Task: estimate the SCAN result for Ca2AgAuAs2 (space group P-6m2) (remark: doubtful: it includes the strain energy of another functional's geometry).
Answer: ΔEf -0.95 eV per atom

Task: estimate the PET-OMAD-S (machine-learned potential) result for Cd3SnTe3S (space group Cm).
Answer: ΔEf -0.32 eV per atom

Task: estimate the r2SCAN meta-GGA result for Pb3Sn2HgTe6 (space group #12).
Answer: ΔEf -0.33 eV per atom

Q: What does PBEsol+D3(BJ) give for ordered AuGaS1.5Te0.5 (space group #5)?
A: The ΔEf is -0.34 eV per atom.

Q: What does MS-B86bl give for CaTa2Sb2O11 (space group #8) (remark: doubtful: it includes the strain energy of another functional's geometry)?
A: The ΔEf is -2.01 eV per atom.

Task: estimate the MACE-MPA-0 (machine-learned potential) result for HfTa3Zn8 (space group #156).
Answer: ΔEf -0.11 eV per atom

Q: What does r2SCAN meta-GGA give for Ti3Mo2Cu (space group P-3m1)?
A: The ΔEf is -0.07 eV per atom.

Q: What does DFT (PBEsol) give for ordered Cd2Mn3Te0.5S1.5Se3 (space group #6) (spin-polarized, FM)?
A: The ΔEf is -0.35 eV per atom.

Task: estimate the HSE06 hybrid DFT result for LaO2 (space group #225).
Answer: ΔEf -2.39 eV per atom

Task: estimate the OFR2 result for Hf2V3Rh (space group R-3m).
Answer: ΔEf -0.37 eV per atom

Task: estimate the AM05 result for Hf3SnO8 (space group #166) (remark: doubtful: it includes the strain energy of another functional's geometry).
Answer: ΔEf -3.00 eV per atom

In the lab, Ca3Al2O6 (Pa-3) shows a formation enthalpy of -3587.8 kJ/mol, or -3.3805 eV/atom (298.15 K).
Task: estimate the DFT (PBEsol) result for Ca3Al2O6 (space group #139).
Answer: ΔEf -3.05 eV per atom